[optB88-vdW] InGaSbAs (No. 9) (remark: doubtful: it includes the strain energy of another functional's geometry): energy of formation = -0.17 eV per atom
[GFN1-xTB (tight binding)] gallium aluminum arsenide GaAl2As3 (No. 119), +2.4% equibiaxial strain in (110): volume = 22.9 Å³ per atom
[PBEsol] In2Al2AsBi3 (No. 156): volume = 32.4 Å³ per atom
[PBEsol] Ru2Ga3 intermetallic (No. 139) (remark: without LO-TO splitting): top optical phonon = 238 cm⁻¹
[rVV10] W3VSe4Te4 (No. 25): lowest optical phonon at the zone centre (negative if imaginary) = 19.77 cm⁻¹
[PBEsol] LaLuCu2O2Se2 (No. 99) (remark: doubtful): static permittivity = 21.2
[PET-MAD-S 1.6 (machine-learned potential)] RbSrH2F (P4/mmm): bulk modulus = 26 GPa
[OFR2] NbFe2In intermetallic (No. 225), +2% (110) biaxial strain, out-of-plane dimension fixed: density of states within about 0.2 eV of the Fermi level = 0.272 states/eV per atom, mean Fermi velocity = 1.340 10⁵ m/s, energy relative to the unstrained cell = 15.49 meV/atom, mean in-plane stress, positive in tension = 8.865 GPa
[PBEsol] NbNS (No. 71): volume = 14.1 Å³ per atom
[HSE06] barium gold zinc arsenide Ba3Au2Zn2As4 (No. 164) (remark: without LO-TO splitting): top optical phonon = 202 cm⁻¹
[SCAN] AgCuAl6 intermetallic (No. 225): volume = 15.5 Å³ per atom
[r²SCAN] tantalum titanium vanadium nitride TaTiV2N4 (No. 25): energy of formation = -1.38 eV per atom